{"formula": "wurtzite AlN", "sg": "P63mc", "case": "Mg at the Al position neighboring Li at the Al position (Mg(Al)–Li(Al)), charge -1, spin 1, about Cs symmetry, nucleus: N with 3 Al at 1.82 to 1.85 Å and 1 Li at 1.92 Å, 3.23 Å from the atom with the most spin, mean of 2 alike", "xc": "DD-PBE0 on HSE06 geometries", "a_iso(¹⁴N) [MHz]": 2.45, "¹⁴N anisotropic hyperfine constant b (A∥ = a + 2b) [MHz]": 1.37, "e²Qq/h (¹⁴N) [MHz]": -0.53, "net spin within the atom's Voronoi cell [electrons]": 0.064}
{"formula": "wurtzite GaN", "sg": "P63mc", "case": "As on N's site next to Mn on Ga's site, charge 0, spin 2, about C3v symmetry, nucleus: N with 3 Ga at 1.92 to 1.93 Å and 1 Mn at 1.99 Å, 1.99 Å from the atom with the most spin, mean of 3 alike", "xc": "r²SCAN on HSE06 geometries", "remark": "in a test radical the isotropic part was over 25% off the all-electron value", "a_iso(¹⁴N) [MHz]": 1.66, "¹⁴N anisotropic hyperfine constant b (A∥ = a + 2b) [MHz]": -0.31}
{"formula": "h-BN", "case": "O at the N position neighboring B on the N site (O(N)–B(N)), at the measured lattice, charge 0, spin 1/2, about C1 symmetry, nucleus: N with 3 B at 1.44 to 1.45 Å, 3.27 Å from the atom with the most spin, the higher in isotropic coupling's size of 2 such", "xc": "HSE", "a_iso(¹⁴N) [MHz]": 4.08, "¹⁴N anisotropic hyperfine constant b (A∥ = a + 2b) [MHz]": 1.03, "e²Qq/h (¹⁴N) [MHz]": -0.11, "electric field gradient asymmetry parameter": 0.29, "net spin within the atom's Voronoi cell [electrons]": 0.021, "s contribution to the site's PAW-sphere spin magnetisation [electrons]": 0.002}